DFT-HSE06 gives a two-dimensional (2D) nanosheet of GeI4Sn an ionization potential of 6.31 eV.
DFT (LDA) gives a sheet of HfZrS4 an ionization potential of 6.62 eV.
DFT-PBE predicts that a sheet of SnSb2Se2Te2 (+0.8% uniaxial strain along a shortest lattice vector) (remark: doubtful) has an ionization potential of 4.56 eV.
DFT-r2SCAN predicts that a sheet of ZrSnS4 has an ionization potential of 6.93 eV.
DFT-PBEsol predicts that a two-dimensional (2D) nanosheet of GaInSe2 (remark: doubtful) has an ionization potential of 6.07 eV.
DFT-PBE predicts that a two-dimensional (2D) nanosheet of MoTe4W (biaxially strained in plane by +0.8%) has an ionization potential of 4.83 eV.
DFT-PBE predicts that a two-dimensional (2D) nanosheet of Bi2GeSe2Te2 (remark: doubtful) has an ionization potential of 5.21 eV.
HSE06@PBE gives a sheet of As2Te3 an ionization potential of 4.69 eV.
RPBE predicts that a two-dimensional (2D) nanosheet of GeSnTe2 (remark: doubtful) has an ionization potential of 4.46 eV.
RPBE+D3+SOC gives a sheet of BeSiCSe (on the lattice of BeSiCTe) (remark: doubtful) an ionization potential of 5.23 eV.
DFT-r2SCAN gives a two-dimensional (2D) nanosheet of PtSSe5Sn2 (biaxially strained in plane by +3%) (remark: doubtful) an ionization potential of 6.25 eV.
DFT-PBEsol gives a two-dimensional (2D) nanosheet of MoS5SeW2 (uniaxial Δa/a_0 = +0.5%, with a the shortest lattice vector) (remark: doubtful) an ionization potential of 5.83 eV.